MnPSe$_{3}$ (manganese selenophosphate) (space group R$\bar{3}$, No. 148) / HSE06 / magnetization M: 0.0 μB/atom
SrMn$_{2}$BiO$_{6}$ (space group I4mm, No. 107), -3.6% uniaxial strain along [100], other dimensions held / r2SCAN / magnetization M: 0.7 μB/atom
perovskite KCoF3 (space group Pm-3m) / PW91 (remark: not the ground state) / magnetization M: 0.0 μB/atom
CsCl-type GdAg (space group Pm-3m) / PBEsol+U / magnetization M: 3.8 μB/atom
TiTaO$_{4}$ (space group Cmc2$_{1}$, No. 36) / PBE / magnetization M: 0.2 μB/atom
CuCd3Zn4O8 (space group Cm) / RPBE / magnetization M: 0.1 μB/atom
SrVS$_{3}$ (space group P6$_{3}$/mmc, No. 194) / LDA / magnetization M: 0.1 μB/atom
Ca$_{2}$FeGe$_{2}$O$_{7}$ (space group P$\bar{4}$2$_{1}$m, No. 113) / PBE+U / magnetization M: 0.0 μB/atom
ordered CoGe$_{0.5}$Si$_{0.5}$ (space group Pmn2$_{1}$, No. 31) / r2SCAN / magnetization M: 0.2 μB/atom
NbV$_{3}$O$_{8}$ (space group Cm, No. 8), spins ferromagnetic / r2SCAN / magnetization M: 0.3 μB/atom
Ti$_{3}$Nb$_{2}$Cr$_{3}$N$_{8}$ (space group Pm, No. 6) / r2SCAN / magnetization M: 0.4 μB/atom
MnSe (manganese monoselenide) (space group R$\bar{3}$m, No. 166), +2% biaxial strain in the (0001) plane / HSE06 / magnetization M: 0.0 μB/atom
NbMoO$_{5}$ (space group Amm2, No. 38), -1.5% biaxial strain in the (001) plane / PBEsol (remark: doubtful) / magnetization M: 0.0 μB/atom
WReS$_{3}$Te (space group P3m1, No. 156) / PBE+D3(BJ) / magnetization M: 0.0 μB/atom
Sr$_{3}$VMnO$_{8}$ (space group R3m, No. 160), +3% biaxial strain in the (0001) plane / PBEsol+U / magnetization M: 0.2 μB/atom
fcc elemental iron / PBE (remark: not the ground state) / magnetization M: 1.0 μB/atom; vs measured: Fe (fcc, Fm-3m): saturation moment per atom = 2.5 μB (film, metastable fcc, epitaxial, high-spin, lattice constant 3.65 A)
Ni$_{2}$Cu$_{2}$N (space group P4/mmm, No. 123), -0.8% uniaxial strain along [110] / PBE / magnetization M: 0.1 μB/atom
NaGd$_{4}$MnO$_{8}$ (space group Cmmm, No. 65) / PBE+U / magnetization M: 2.3 μB/atom
IrCo (space group R$\bar{3}$m, No. 166), -1.6% biaxial strain in the (0001) plane / PBE / magnetization M: 0.0 μB/atom
Cs$_{3}$CoBr$_{5}$ (space group I4/mcm, No. 140) / HSE06 / magnetization M: 0.3 μB/atom
EuNiF$_{4}$ (space group Cmc2$_{1}$, No. 36) / PBE+U / magnetization M: 0.0 μB/atom
Mn$_{3}$GaN (manganese gallium nitride) (space group Pm$\bar{3}$m, No. 221), +1.5% biaxial strain in the (001) plane / r2SCAN / magnetization M: 1.7 μB/atom
CrMn$_{2}$GaN (space group P4/mmm, No. 123), -1% biaxial strain in the (001) plane / LDA / magnetization M: 0.4 μB/atom
NdS (space group Fm-3m), +2% biaxial strain in the (001) plane / r2SCAN (remark: doubtful: the cells may be in different spin or electronic states, so their differences needn't come from the stated change) / magnetization M: 1.8 μB/atom
Mn$_{2}$PtPd (space group Pmmm, No. 47) / PBEsol / magnetization M: 0.0 μB/atom
Ba$_{2}$SrIrO$_{6}$ (space group Fm$\bar{3}$m, No. 225) / LDA (remark: not the ground state) / magnetization M: 0.2 μB/atom
La$_{2}$Cr$_{2}$In (space group Pbam, No. 55) / PBE / magnetization M: 0.0 μB/atom
Li$_{5}$NiSi$_{2}$O$_{8}$ (space group C2, No. 5) / PBE+U / magnetization M: 0.2 μB/atom
TaCoAl$_{2}$ (space group Fmmm, No. 69), +1.6% uniaxial strain along [010] / LDA / magnetization M: 0.0 μB/atom
Cs$_{2}$NaCoF$_{6}$ (space group Fm$\bar{3}$m, No. 225), -1.5% uniaxial strain along [111] / PBEsol / magnetization M: 0.4 μB/atom
Fe$_{5}$Ni$_{2}$ (space group C2/m, No. 12), -1.2% biaxial strain in the (001) plane / PBE / magnetization M: 2.0 μB/atom
Co$_{2}$PtPd (space group Cmmm, No. 65) / PBE / magnetization M: 1.1 μB/atom